Simulation summary

Formula & Functional & Remark & E$_b$ for penetration through the sheet, from the landing site [eV] \\
\hline
lone iridium adatom on suspended monolayer graphene with a subnanometre one-ring pore (six C atoms removed) whose 6 edge atoms are each capped by one fluorine atom & RPBE on r2SCAN+rVV10 geometries & not checked against measurements; a trap on the path costs more to leave; the highest hop lies on one face, not in the crossing & 1.55 \\
single Pb atom on free-standing monolayer 1H-MoS$_2$ with a single Mo vacancy & rev-vdW-DF2 on r2SCAN+rVV10 geometries & not checked against measurements; assumes that the spin changes freely; leaving the opening costs more & 1.23 \\
one Sr atom on a perfect, vacancy-free 1T-PtSe$_2$ ML sheet (freestanding) & RPBE on r2SCAN+rVV10 geometries & not checked against measurements; may not be converged & 2.39 \\
one Ru atom on a perfect, vacancy-free 1T-PtSe$_2$ ML sheet (freestanding) & HSE06+rVV10 on r2SCAN+rVV10 geometries & not checked against measurements; may not be converged; a trap on the path costs more to leave & 0.63 \\
single Na atom on free-standing monolayer 1H-MoTe$_2$ with a single Mo vacancy & r2SCAN+rVV10 & not checked against measurements; assumes that the spin changes freely & 1.45 \\
one Cu atom adsorbed on 6% biaxially tensile-strained free-standing pristine monolayer 1H-MoS$_2$ & HSE06+rVV10 on r2SCAN+rVV10 geometries & not checked against measurements & 2.05 \\
single Fe atom on freestanding pristine monolayer WS$_2$ in the 1H phase & r2SCAN+rVV10 & not checked against measurements & 2.61 \\
one aluminum atom on an unsupported 1H-WS$_2$ monolayer with two neighbouring columns of sulfur removed & r2SCAN+rVV10 & not checked against measurements; leaving the opening costs more & 1.61 \\